Simulation summary

r²SCAN on HSE06 geometries gives ruthenium at an interstitial site in monoclinic HfO₂ (P2₁/c) (charge +2, spin 1, about Ci symmetry, nucleus: Hf with 7 O at 2.05 to 2.24 Å and 1 Ru at 2.56 Å, 2.56 Å from the atom with the most spin, mean of 2 alike) (remark: hardly checked against measurements for such a metal; the ground state is unsure; the isotropic part lacks core polarization) a Hf-177 isotropic HFCC of -3.33 MHz and a ¹⁷⁷Hf anisotropic hyperfine parameter b (A∥ = a + 2b) of 0.21 MHz.